Computed values

InBPSb (space group No. 160), -1% uniaxial deformation along [0001] by DFT (LDA) -> computed smallest direct gap 0.561 eV
KSbF6 (potassium hexafluoroantimonate) (space group No. 225) by hybrid DFT (HSE06) -> computed smallest direct gap 7.896 eV
HfTa2WO10 (space group P4), on the lattice of HfV2WO10 by r²SCAN0 -> computed smallest direct gap 4.468 eV
InGaZnO4 (IGZO) (space group No. 160), applied [0001]–[11-20] shear of +3% by evGW0@PBEsol -> computed smallest direct gap 3.166 eV [experiment: unstrained InGaZnO4 (R-3m): band gap = 3.5 eV (single crystal)]
Mg3HgO4 (space group No. 47) by TPSS -> computed smallest direct gap 1.503 eV
BaHfV2O8 (space group No. 164), +2% equibiaxial strain in (10-10) by hybrid DFT (HSE06) -> computed smallest direct gap 4.538 eV
chalcopyrite BeCN2 (space group No. 122) by mBJ+SOC -> computed smallest direct gap 5.337 eV
LiInO2 (space group I-42d) by MGGAC -> computed smallest direct gap 2.350 eV
Be3ZnSe4 (space group P-43m), at 2.5 GPa by DD-RSH-CAM -> computed smallest direct gap 3.957 eV
NaBiHf2O6 (space group No. 146), +3% [11-20] uniaxial strain, lateral dimensions fixed by hybrid DFT (HSE06) -> computed smallest direct gap 4.603 eV
Rb3CuI2 (space group No. 71), +1.5% biaxial strain in (001), no Poisson relaxation by DD-RSH-CAM -> computed smallest direct gap 3.822 eV
LaMoN3 (space group No. 40) by DFT (r2SCAN) -> computed smallest direct gap 1.274 eV
BaCdF4 (space group No. 36) by hybrid DFT (HSE06) -> computed smallest direct gap 6.298 eV
AlBN2 (space group No. 31), +3% biaxial strain in (100), no Poisson relaxation by hybrid DFT (HSE06) -> computed smallest direct gap 5.955 eV
ZnIr2Se4 (space group No. 227) by LDA (VWN) -> computed smallest direct gap 0.443 eV
Mg6SO3Se2 (space group P1), at 6 GPa by SCAN+rVV10 -> computed smallest direct gap 3.595 eV